Simulation summary

| Formula | Symmetry | Theory | Average volume per atom [A^3/atom] |
|---|---|---|---|
| Na₃SmBr₆ | No. 148 | PBEsol | 31.8 |
| V2MoPd | P4/mmm | r2SCAN+SOC | 14.3 |